Computed values

With DFT-PBEsol, we obtain for BaCdC2O6 (space group R-3m) (in the BaMgC2O6 lattice) an elastic constant C33 of 144.0 GPa, an elastic constant C44 of 13.69 GPa, a Poisson's ratio (Hill average) of 0.417, a longitudinal speed of sound in a polycrystal of 5.654 km/s, a transverse speed of sound in a polycrystal of 2.138 km/s and an elastic Debye temperature of 315.4 K.
Calculations on YAgSi (space group P-62m) with DFT (r2SCAN) yield an elastic constant C33 of 169.3 GPa, an elastic constant C44 of 71.30 GPa, a Poisson's ratio (Hill average) of 0.239, a longitudinal speed of sound in a polycrystal of 5.280 km/s, a transverse speed of sound in a polycrystal of 3.090 km/s and an elastic Debye temperature of 375.9 K.
Calculations on ordered CdS0.5Se0.5 (space group P-4m2) with DFT-PBEsol yield an elastic constant C33 of 69.75 GPa, an elastic constant C44 of 23.97 GPa, a Poisson's ratio (Hill average) of 0.369, a longitudinal speed of sound in a polycrystal of 3.871 km/s, a transverse speed of sound in a polycrystal of 1.766 km/s and an elastic Debye temperature of 199.4 K.
Calculations on 1T-hafnium disulfide with PBE+D3(BJ) yield an elastic constant C33 of 44.17 GPa, an elastic constant C44 of 12.21 GPa and a Poisson's ratio (Hill average) of 0.211.
With DFT-PBE, we obtain for ordered Sc0.5In0.5N (space group P4/mmm) an elastic constant C33 of 275.5 GPa, an elastic constant C44 of 125.6 GPa, a Poisson's ratio (Hill average) of 0.240, a longitudinal speed of sound in a polycrystal of 7.184 km/s, a transverse speed of sound in a polycrystal of 4.200 km/s and an elastic Debye temperature of 600.1 K.
With DFT-PBEsol, we obtain for ThPd4Al8 (space group I4/mmm) an elastic constant C33 of 249.6 GPa, an elastic constant C44 of 64.06 GPa, a Poisson's ratio (Hill average) of 0.267, a longitudinal speed of sound in a polycrystal of 5.846 km/s, a transverse speed of sound in a polycrystal of 3.296 km/s and an elastic Debye temperature of 431.2 K.
Calculations on TaCuCoAl (space group P4mm) with DFT-PBEsol yield an elastic constant C33 of 258.0 GPa, an elastic constant C44 of 131.2 GPa, a Drude plasma energy (mean over directions) of 4.573 eV, a Drude plasma energy (in the basal plane) of 5.164 eV, a Drude plasma energy (along c) of 3.067 eV and a resistivity times mean free path, ρλ (mean over directions) of 11.67 10⁻¹⁶ Ω m².
Calculations on hexagonal diamond Si (space group P63/mmc) with revPBE yield an elastic constant C33 of 202.5 GPa and an elastic constant C44 of 50.22 GPa.